First-principles data

Task: estimate the DD-r2SCANH result for the neutral Y vacancy (V_{Y}) in YScGa2N4 (space group #10) (simulation box of 32 atoms).
Answer: calculated max. energy gap near EF 1.897 eV, calculated HOMO-LUMO gap 0.000 eV, total spin moment per cell 2.999 μ_B and highest spin magnetic moment among all atomic sites 0.327 μ_B

Q: What does r2SCAN+SOC give for neutral He at an interstitial site (He_{i}) in LaAgCuZn3 (space group #187) (simulation box of 36 atoms)?
A: The near-Fermi-level density of states (DOS, window half-width ≈ 0.4 eV) is 0.424 states/eV per atom.